According to r2SCAN, Li5GaF8 (Cmmm) has a modulus of rigidity (G) of 27 GPa and an E of 68 GPa. At the r2SCAN+rVV10 level, InCaP (P4/nmm, no. 129) shows a modulus of rigidity (G) of 29 GPa and an E of 72.8 GPa. According to r2SCAN, clinokurchatovite MgCaB2O5 has a modulus of rigidity (G) of 61 GPa and an E of 155 GPa. At the r2SCAN level, gadolinium orthoferrite (Pnma, no. 62) shows a modulus of rigidity (G) of 85 GPa and an E of 221 GPa.